First-principles data

Formula & System & Method & Remark & Ga 1s binding energy shift in the initial-state approximation, relative to the Ga mean in the pristine film [eV] & Initial-state chemical shift of the Ga 1s XPS binding energy from the same atom's defect-free value [eV] \\
\hline
low-density a-InGaZnO4 (ρ = 4.75 g/cm³) & Ga atom (bonded to 5 O; to 4 O without the defect; 2.87 Å from the defect) at interstitial H (charge -1; as a hydroxyl; nearest metals Zn at 2.3 Å, In at 2.6 Å, In at 2.7 Å, In at 2.8 Å and Ga at 2.9 Å) & DFT (r2SCAN) & not checked against measurements; a learned potential made the glass; metals trap two of the electrons, and in HSE06 such forms are almost never as stable as charge +1; includes a lasting rearrangement of the glass; without the cell's charged background, about 0.2 eV higher per unit of positive charge; with the core hole its sign may differ & 0.47 & -0.14 \\